Simulation summary

Crystal & Symmetry & Case & Method & Remark & Result \\
\hline
Cu2GaAlTe4 & I-4 & interstitial H atom (H_i) & r²SCAN+rVV10 with HSE06 band edges & - & transition level above valence band (+1/-1) 0.54 eV; transition level below conduction band (+1/-1) 1.05 eV \\
wurtzite AlN & P63mc & C substitutional on N paired with a B substitutional on Al (C_N–B_Al) & r2SCAN & B_Al–C_N(+5) has rearranged away from the named sites; B_Al–C_N(+5) may not be converged; B_Al–C_N(+3) has rearranged away from the named sites & transition level above valence band (+5/+3) -0.12 eV \\